Computed values

Q: What does r2SCAN give for CaScNi₂As₂ (P6₃/mmc)?
A: The ⟨q_Bader⟩(Ca) is 1.41 e, the ⟨q_Bader⟩(Sc) is 1.56 e, the ⟨q_Bader⟩(Ni) is -0.37 e and the ⟨q_Bader⟩(As) is -1.12 e.

Q: What does r2SCAN give for ScZnSi (Pnma)?
A: The single-crystal elastic constant C11 is 184 GPa, the single-crystal elastic constant C12 is 63.0 GPa, the single-crystal elastic constant C13 is 54.1 GPa, the single-crystal elastic constant C22 is 195 GPa, the single-crystal elastic constant C23 is 80.5 GPa and the single-crystal elastic constant C33 is 152 GPa.